Calculated properties

HSE run on InGaZnO₄ (amorphous), O vacancy (charge +1; the missing O was bonded to 3 In and 1 Ga; nearest metals In at 2.0 Å, In at 2.1 Å, In at 2.4 Å, Ga at 2.4 Å and Ga at 2.9 Å) (remark: not checked against measurements; a learned potential made the glass) finished: energy measured from the midpoint of the two neighbouring charge states' energies (never thermodynamically stable if positive) = 0.43 eV
r²SCAN run on amorphous In-Zn oxide (In:Zn = 1:2), In atom (bonded to 4 O and 1 H; to 5 O without the defect; 2.13 Å from the defect) at interstitial H (charge -1; as H on metal; nearest metals Zn at 1.7 Å, Zn at 1.8 Å, In at 2.1 Å, Zn at 3.1 Å and Zn at 3.7 Å) (remark: such values missed their lab check, which had only other elements; a learned potential made the glass; usually not the lowest form at this charge) finished: ¹¹⁵In nuclear quadrupole coupling constant (C_Q) = 251 MHz, EFG asymmetry parameter η = 0.24
r²SCAN run on [12̄10]-tilt (101̄3) symmetric grain boundary in hexagonal close-packed osmium finished: largest interstitial void radius, measured to the nearest nucleus = 2.10 Å
r²SCAN run on polar Pca2₁ phase of HfO₂ with 3.12 cat.% Ba and compensating vacancies on 1.56% of O sites, (001) film, -1% biaxial strain, Hf₃₁BaO₆₃ SQS cell, single domain, axis 1 = long axis, axis 3 ∥ P (fluorite reference) (remark: not checked against measurements) finished: elastic stiffness C11 = 408 GPa, elastic stiffness C22 = 384 GPa, elastic stiffness C33 = 397 GPa, elastic stiffness C23 = 132 GPa, elastic stiffness C13 = 120 GPa, elastic stiffness C12 = 160 GPa